Calculated properties

SCAN+rVV10 run on Fe2Si (P-3m1), Os substituting for Fe (next to 8 Fe), 1 in 24 (remark: doubtful: the run may have ended in a false, metastable or unconverged electronic or spin state) finished: electronic density of states near the Fermi level (within about 0.4 eV) = 0.666 states/eV per atom, spin polarization ratio near the Fermi energy = -29.01 %, M_tot per cell = 44.27 μB, maximum atom-resolved spin moment = 2.734 μB
DFT-r2SCAN run on CoNiAuCuN (Pmmm) finished: electronic density of states near the Fermi level (within about 0.4 eV) = 0.503 states/eV per atom, spin polarization ratio near the Fermi energy = -54.81 %, maximum atom-resolved spin moment = 1.736 μB, ΔH_mix relative to Ni2AuCuN (P4/mmm) and Co2AuCuN (P4/mmm) = 9.710 meV per atom
DFT (LDA) run on Zr3Ni4Si4 (Immm) finished: electronic density of states near the Fermi level (within about 0.4 eV) = 0.425 states/eV per atom
r2SCAN+rVV10 run on Co4Al13 (Pnnm), silicon substituting for aluminum (Si_Al) (site 8 of 15), substitution level 1/78 finished: electronic density of states near the Fermi level (within about 0.4 eV) = 0.298 states/eV per atom